* SnGe11Si2 [R3m]: MACE-MPA-0 (machine-learned potential) lowest optical phonon at the zone centre (negative if imaginary) 33.67 cm⁻¹
* Al6 Ga1 N1 Sb6 [Cm]: MACE-MPA-0 (machine-learned potential) lowest optical phonon at the zone centre (negative if imaginary) -281.1 cm⁻¹
* C1 N1 Nb2 Ti2 [P3m1]: PET-OMAD-S (machine-learned potential) lowest optical phonon at the zone centre (negative if imaginary) 45.83 cm⁻¹
* H8NC3Cl [P2_1/c]: DFT-PBEsol lowest optical phonon at the zone centre (negative if imaginary) 33.61 cm⁻¹, mean electronic relative permittivity 2.570, long-wavelength refractive index (mean over directions) 1.603
* MgZr2Pt9 [P4/mmm]: DFT-PBEsol lowest optical phonon at the zone centre (negative if imaginary) 66.35 cm⁻¹
* Al1 Cr2 O6 Sc1 [R3]: LDA+U lowest optical phonon at the zone centre (negative if imaginary) 240.5 cm⁻¹
* Ba1 In3 [Pm-3m]: DFT-PBEsol lowest optical phonon at the zone centre (negative if imaginary) 44.78 cm⁻¹
* C7H9N [C2/c], at a pressure of 1.5 GPa: PET-MAD-S 1.6+D3(BJ) (machine-learned potential) lowest optical phonon at the zone centre (negative if imaginary) 37.66 cm⁻¹
* Cu2GeTe3 [Cm]: MACE-MPA-0 (machine-learned potential) lowest optical phonon at the zone centre (negative if imaginary) 39.14 cm⁻¹
* As1 La1 Pt5 [P4/mmm]: DFT-PBEsol lowest optical phonon at the zone centre (negative if imaginary) 71.95 cm⁻¹
* Mg1 Sb2 Sn2 [R-3m]: PET-MAD-S 1.6 (machine-learned potential) lowest optical phonon at the zone centre (negative if imaginary) 57.44 cm⁻¹
* RhFeP2 [P21/m]: PET-OMat-S (machine-learned potential) lowest optical phonon at the zone centre (negative if imaginary) 109.4 cm⁻¹
* Co2 Mn1 Pd1 V4 [I4/mmm]: DFT-PBEsol lowest optical phonon at the zone centre (negative if imaginary) -118.2 cm⁻¹
* Ga2 V1 Zn1 [I-4m2]: PET-MAD-S 1.6 (machine-learned potential) lowest optical phonon at the zone centre (negative if imaginary) 121.1 cm⁻¹
* sodium hexafluorohafnate [Immm]: SevenNet-l3i5 (machine-learned potential) lowest optical phonon at the zone centre (negative if imaginary) 41.44 cm⁻¹
* InB6As7 [R3]: SOGGA lowest optical phonon at the zone centre (negative if imaginary) 107.1 cm⁻¹, mean electronic relative permittivity 11.67, long-wavelength refractive index (mean over directions) 3.416, birefringence (extraordinary less ordinary index) 0.009
* Al1 Ga1 S4 Zn1 [I-4]: DFT-PBEsol lowest optical phonon at the zone centre (negative if imaginary) 104.8 cm⁻¹, mean electronic relative permittivity 5.774, long-wavelength refractive index (mean over directions) 2.403, birefringence (extraordinary less ordinary index) 0.025
* C22H8NiO6S12 [P2_1/c]: r2SCAN+D3(BJ) lowest optical phonon at the zone centre (negative if imaginary) 11.13 cm⁻¹
* Cr1 Ni1 W1 [Imma]: PET-OMat-S (machine-learned potential) lowest optical phonon at the zone centre (negative if imaginary) 67.41 cm⁻¹
* Co4 Ge5 Nb1 [P4/mmm]: PET-OMat-S (machine-learned potential) lowest optical phonon at the zone centre (negative if imaginary) 30.58 cm⁻¹
* Ga3 In1 N3 Sb1 [P3m1]: PET-MAD-S 1.6 (machine-learned potential) lowest optical phonon at the zone centre (negative if imaginary) 36.51 cm⁻¹
* Be1 Cu2 S4 Zr1 [I-42m]: SevenNet-0 (machine-learned potential) lowest optical phonon at the zone centre (negative if imaginary) 53.10 cm⁻¹
* Bi1 F6 V1 [R-3]: SevenNet-l3i5 (machine-learned potential) lowest optical phonon at the zone centre (negative if imaginary) 59.29 cm⁻¹
* Sr3Al2In4 [C2/m]: DFT-PBEsol lowest optical phonon at the zone centre (negative if imaginary) 38.96 cm⁻¹